CsRbCd2OSe2 (P-1) / HSE06 / heat of formation: -1.09 eV/atom
(110) Pb3SnSe3Te surface (P4mm), 12.6-Å-thick slab / WC / E_vac − E_VBM: 4.05 eV
(010) Mg2Au3Cu surface (Cmmm), 20.2-Å-thick slab / PET-MAD-S 1.6 (machine-learned potential) / γ_surf: 1.02 J/m2
CoCu5Al (R3m) / r²SCAN / heat of formation: 0.03 eV/atom
MnRh2In (Fm-3m), Pb at the In position, sublattice concentration 1/8 / HSE06 (remark: not the ground state; doubtful) / total magnetic moment per cell: 39 μB
(11-20) La2RuAlO6 surface (R-3), 11.1-Å-thick slab / r²SCAN / E_vac − E_VBM: 4.33 eV
antifluorite magnesium methanide / r²SCAN / a: 5.415 Å
Ni3Ag5 (Cmmm) / r²SCAN / DOS near E_F (about ±0.4 eV): 0.951 states/eV per atom / spin polarization around the Fermi energy: -53.68 % / G_H: 35.54 GPa / isotropic Young's modulus in the Voigt–Reuss–Hill (VRH) scheme: 97.60 GPa / maximum local spin moment: 0.532 μB / Poisson's ratio (Hill): 0.373
titanium(II) selenide, film with its surfaces parallel to the (11-20) planes, ~8 Å thick / MS1 / calculated bandgap energy: 0.00 eV
Ca8Mg4Pd11AuAs16 (I-4m2) / TM / DOS near E_F (about ±0.4 eV): 0.357 states/eV per atom
(010) Ba4AsSe2 surface (Cmcm), 15.1-Å-thick slab / HSE12s (remark: doubtful) / DOS near E_F (about ±0.2 eV): 0.536 states/eV per atom
6H-zinc monosulfide, Au at the Zn position (site 1 of 3), sublattice concentration 1/24 / PBEsol (remark: doubtful: the moment doesn't fit the electron count, so bands are partly filled on this k-mesh) / total magnetic moment per cell: 0.556 μB / maximum local spin moment: 0.133 μB